Q: What does MS0 give for CsCrTe<sub>2</sub> (#166)?
A: The reciprocal of the direction-averaged inverse hole effective mass is 0.383 m_e and the maximum atom-resolved spin moment is 3.181 μB.